{"formula": "4H-SiC", "sg": "P63mc", "case": "Cd on Si's site, 4H polytype, charge -2, on the Si site with 4 C at 1.88 to 1.89 Å, atom: Si with 4 C at 1.81 to 1.91 Å, 3.1 Å from the defect", "xc": "r²SCAN", "Bader charge of Si (ground state) [e]": 2.74, "change in the Bader charge of Si (from the perfect crystal) [e]": 0.01}